formula, symmetry, method, result
CeYC2Br2, #8, r²SCAN+rVV10, electric field gradient Vzz at Y -5.59 ×10²¹ V/m²; EFG asymmetry (Y) 0.29
Zr3IrPdAuZn3, P-6, r²SCAN, electric field gradient Vzz at Zr 4.37 ×10²¹ V/m²; EFG asymmetry (Zr) 0.28; modulus of the zirconium nuclear quadrupole coupling e²Qq/h 18.6 MHz; highest nuclear quadrupole resonance frequency of zirconium 5.50 MHz; electric field gradient Vzz at Pd 13.1 ×10²¹ V/m²; EFG asymmetry (Pd) 0.00
Ni5GaBi, #123, r²SCAN, electric field gradient Vzz at Ga -2.25 ×10²¹ V/m²; EFG asymmetry (Ga) 0.00; modulus of the gallium nuclear quadrupole coupling e²Qq/h 9.32 MHz; highest nuclear quadrupole resonance frequency of gallium 4.66 MHz; electric field gradient Vzz at Bi -25.2 ×10²¹ V/m²; EFG asymmetry (Bi) 0.00
Mg14ZrCu, Amm2, r²SCAN, electric field gradient Vzz at Zr 3.46 ×10²¹ V/m²; EFG asymmetry (Zr) 0.42; modulus of the zirconium nuclear quadrupole coupling e²Qq/h 14.7 MHz; highest nuclear quadrupole resonance frequency of zirconium 4.28 MHz; electric field gradient Vzz at Cu -4.49 ×10²¹ V/m²; EFG asymmetry (Cu) 0.17
Tb4Sb3, #220, r²SCAN+rVV10, electric field gradient Vzz at Sb 8.21 ×10²¹ V/m²; EFG asymmetry (Sb) 0.00; modulus of the antimony nuclear quadrupole coupling e²Qq/h 108 MHz; highest nuclear quadrupole resonance frequency of antimony 32.3 MHz
In8Ga2Bi, C2/m, r²SCAN, electric field gradient Vzz at Ga 3.34 ×10²¹ V/m²; EFG asymmetry (Ga) 0.22; modulus of the gallium nuclear quadrupole coupling e²Qq/h 13.8 MHz; highest nuclear quadrupole resonance frequency of gallium 6.96 MHz; electric field gradient Vzz at Bi 12.5 ×10²¹ V/m²; EFG asymmetry (Bi) 0.88
Y4RhCl5, #12, r²SCAN+rVV10, electric field gradient Vzz at Rh 10.7 ×10²¹ V/m²; EFG asymmetry (Rh) 0.40
MoCrCo2, P4/mmm, r²SCAN, electric field gradient Vzz at Mo 0.51 ×10²¹ V/m²; EFG asymmetry (Mo) 0.00; modulus of the molybdenum nuclear quadrupole coupling e²Qq/h 0.271 MHz; highest nuclear quadrupole resonance frequency of molybdenum 0.081 MHz; electric field gradient Vzz at Cr 0.95 ×10²¹ V/m²; EFG asymmetry (Cr) 0.00